r2SCAN+rVV10 run on (101)-oriented alpha-cristobalite SiO₂ with 4.9 Q3 Si-OH surface sites per nm², gain peak (mostly the antisymmetric deformation of CH3 bonded to N) in the infrared difference spectrum (after less before, reacting groups only, field normal to the surface, 20 cm-1 line width) of the step O-H* + SiMe2(NMe2)2 → O-SiMe2(NMe2)* + HNMe2, 1.6 nm² cell (remark: such values missed their lab check in r2SCAN+rVV10; the product may have lower forms) finished: ω_harm = 1495 cm^-1
r2SCAN+rVV10 run on adsorbate-free Ru(0001), band of the umbrella of CH3 bonded to O (one mode per cell) at the reacting site before the step OMe* + H* → MeOH (earlier: MeOH dissociates at a bond to H), 1.0 nm² cell (remark: such values missed their lab check in r2SCAN+rVV10) finished: ω_harm = 1441 cm^-1, harmonic frequency of the deuterated isotopologue (D replacing H) = 1086 cm^-1
rev-vdW-DF2 run on hydroxyl-terminated monoclinic HfO₂(1̄11) with 2.3 terminal and 2.3 bridged OH per nm², band of the symmetric C-H stretch of CH3 bonded to Si (3 modes per cell) at the reacting site after the step O-H* + SiMe3Cl → O-SiMe3* + HCl, 1.3 nm² cell (remark: such values missed their lab check in r2SCAN+rVV10; the product may have lower forms) finished: intensity-weighted centroid of the harmonic frequencies = 2919 cm^-1
rev-vdW-DF2 run on amorphous Ta₂O₅ slab bearing 4.7 OH per square nanometer of surface, band of the bend of OH bonded to Ta (the 2nd highest in wavenumber of 3 such; 2 modes per cell), 1.3 nm² cell (remark: such values missed their lab check in r2SCAN+rVV10; one small patch, and a learned potential made the glass) finished: intensity-weighted centroid of the harmonic frequencies = 589 cm^-1
r2SCAN run on zircon (ZrSiO₄), complex formed by a substitutional P impurity at the Si site and a Zr monovacancy, charge -3, C2v symmetry, local vibrational mode: the 2nd highest of 2 (remark: its lab check passed, but had no case like this; may lie within the host's longitudinal optical band) finished: harmonic vibrational wavenumber = 1143 cm^-1
ωB97X-D3(BJ) run on gaseous AlF(OH)⁻, singlet, anion of: fluoro(hydroxo)aluminium finished: harmonic frequency ω_1 (of 6 modes, lowest first) = 250 cm^-1, harmonic frequency ω_2 (of 6 modes, lowest first) = 371 cm^-1, harmonic frequency ω_3 (of 6 modes, lowest first) = 630 cm^-1, harmonic frequency ω_4 (of 6 modes, lowest first) = 672 cm^-1, harmonic frequency ω_5 (of 6 modes, lowest first) = 722 cm^-1, harmonic frequency ω_6 (of 6 modes, lowest first) = 3888 cm^-1
r2SCAN+rVV10 run on bare Si(001) slab with the (2×1) reconstruction, band of the antisymmetric B-H stretch of BH2 bonded to Ge (one mode per cell) at the reacting site after the step BH3(g) → BH2* + H* (at neighbouring atoms of two dimers in one row (bare Si and bare Ge)), 2.4 nm² cell (remark: the product may have lower forms) finished: ω_harm = 2688 cm^-1, anharmonic wavenumber ν̃_anh (Morse approximation) = 2589 cm^-1, harmonic frequency of the deuterated isotopologue (D replacing H) = 2013 cm^-1
HSE06 run on hexagonal boron nitride, complex formed by a substitutional Si impurity at the B site and a H interstitial defect, at the measured lattice, charge 0, C3v symmetry, local vibrational mode: the only one, mainly a stretch of Si-H finished: harmonic vibrational wavenumber = 2553 cm^-1
rev-vdW-DF2 run on H/Ge(110) (H-capped everywhere but the reacting site), band of the Ge-H stretch of GeH bonded to three Ge (one mode per cell) at the reacting site before the step PH3(g) → PH2* + H* (at two bonded surface atoms (bare Ge and bare Ge)), 1.4 nm² cell finished: ω_harm = 1924 cm^-1
RPBE at r2SCAN's lattice run on Si2N2O [Cmc21], P on Si's site next to interstitial H, charge -2, C1 symmetry, local vibrational mode: the highest of 2, mainly a stretch of N-H (remark: may depend on the cell's size and k-points; rough, as the stretch pulls hard on its neighbours) finished: harmonic vibrational wavenumber = 2424 cm^-1
HSE06 at r2SCAN's lattice run on alpha-alumina, complex formed by a substitutional C impurity at the Al site and a substitutional N impurity at the O site, charge -2, C1 symmetry, local vibrational mode: the only one, mainly a stretch of C-N (remark: its lab check passed, but had no case like this) finished: harmonic vibrational wavenumber = 1853 cm^-1
ωB97X-D3(BJ) run on gaseous SiHBrI⁺, singlet, cation of: bromoiodosilyl radical finished: harmonic frequency ω_1 (of 6 modes, lowest first) = 117 cm^-1, harmonic frequency ω_2 (of 6 modes, lowest first) = 401 cm^-1, harmonic frequency ω_3 (of 6 modes, lowest first) = 492 cm^-1, harmonic frequency ω_4 (of 6 modes, lowest first) = 582 cm^-1, harmonic frequency ω_5 (of 6 modes, lowest first) = 790 cm^-1, harmonic frequency ω_6 (of 6 modes, lowest first) = 2337 cm^-1
PBEsol run on NH₂/H-terminated AlN(101̄0) (one NH₂ on each surface Al, one H on each surface N), band of the scissor of NH2 bonded to Al (2 modes per cell) at the reacting site before the step N-H* + SiMe3(NMe2) → N-SiMe3* + HNMe2, 0.9 nm² cell finished: intensity-weighted centroid of the harmonic frequencies = 1497 cm^-1
ωB97X-D3(BJ) run on gaseous AsHF, name: fluorohydridoarsenic finished: harmonic frequency ω_1 (of 3 modes, lowest first) = 688 cm^-1, harmonic frequency ω_2 (of 3 modes, lowest first) = 844 cm^-1, harmonic frequency ω_3 (of 3 modes, lowest first) = 2204 cm^-1
PBEsol run on clean Si0.5Ge0.5(001)-2×1, band of the bend of SiH bonded to two Ge and Si (2 modes per cell) at the reacting site after the step SiH2Cl2(g) → SiHCl2* + H* (at the two atoms of one dimer (bare Si and bare Si)), 2.5 nm² cell (remark: the product may have lower forms) finished: intensity-weighted centroid of the harmonic frequencies = 574 cm^-1
r2SCAN run on 4H-silicon carbide, complex formed by a C-on-Si antisite defect and a substitutional Sc impurity at the Si site, 4H polytype, charge 0, Cs symmetry, local vibrational mode: the 4th highest of 4, mostly of atoms other than the defect's C, in a phonon gap (remark: its lab check passed, but had no case like this) finished: harmonic vibrational wavenumber = 659 cm^-1, harmonic vibrational wavenumber after ¹²C → ¹³C isotopic substitution of the defect's C = 657 cm^-1, harmonic frequency with one ¹²C atom 1.42 Å from the defect's C replaced by ¹³C = 647 cm^-1
RPBE at r2SCAN's lattice run on wurtzite GaN [P63mc], interstitial F next to interstitial H, charge 0, Cs symmetry, local vibrational mode: the 3rd highest of 8, a bend or wag of H across its bond to N (remark: may lie within the host's longitudinal optical band) finished: harmonic vibrational wavenumber = 771 cm^-1
HSE06 at r2SCAN's lattice run on beta-silicon nitride [P6₃/m], complex formed by a Si monovacancy and an O interstitial defect, charge +3, C1 symmetry, local vibrational mode: the only one, mostly of atoms other than the defect's O finished: harmonic vibrational wavenumber = 1260 cm^-1
r2SCAN run on rock-salt magnesium oxide, complex formed by a substitutional N impurity at the O site and a substitutional Na impurity at the Mg site, charge +3, C1 symmetry, local vibrational mode: the 3rd highest of 3, mainly a stretch of Mg-N (remark: its lab check passed, but had no case like this; may lie within the host's longitudinal optical band) finished: harmonic vibrational wavenumber = 732 cm^-1, ν̃_harm (¹⁴N → ¹⁵N at the defect's N) = 728 cm^-1
ωB97X-D3(BJ) run on gaseous CoS2⁺, quintet, rearranged, cation of: cobalt disulfide (remark: a ground state's spin is unsure) finished: harmonic frequency ω_1 (of 3 modes, lowest first) = 293 cm^-1, harmonic frequency ω_2 (of 3 modes, lowest first) = 314 cm^-1, harmonic frequency ω_3 (of 3 modes, lowest first) = 654 cm^-1
r2SCAN run on molybdenite (molybdenum disulfide) [P6₃/mmc], complex formed by a substitutional C impurity at the S site and a substitutional Cl impurity at the S site, 2H polytype, at the measured lattice, charge -1, C3v symmetry, local vibrational mode: the highest of 2, 2-fold degenerate finished: harmonic vibrational wavenumber = 644 cm^-1, harmonic vibrational wavenumber (fewer displacements, as in the comparison of functionals) = 649 cm^-1, harmonic vibrational wavenumber after ¹²C → ¹³C isotopic substitution of the defect's C = 621 cm^-1
rev-vdW-DF2 run on TiN(111), with a full layer of O in the places of the next N, band of the symmetric Ti-O stretch of O bonded to three Ti (mixed with the motion of the slab's own bonds; the 2nd highest in wavenumber of 3 such; 11 modes per cell), 0.9 nm² cell (remark: such values missed their lab check in r2SCAN+rVV10; an idealized termination) finished: intensity-weighted centroid of the harmonic frequencies = 536 cm^-1
r2SCAN run on zinc-blende gallium arsenide, complex formed by a substitutional C impurity at the As site and a H interstitial defect, charge 0, C3v symmetry, local vibrational mode: the 3rd highest of 4, 2-fold degenerate finished: harmonic vibrational wavenumber = 558 cm^-1, ω_harm (64-site cell, 1 k-point) = 558 cm^-1, harmonic frequency with the defect's H replaced by D = 480 cm^-1, harmonic vibrational wavenumber after ¹²C → ¹³C isotopic substitution of the defect's C = 542 cm^-1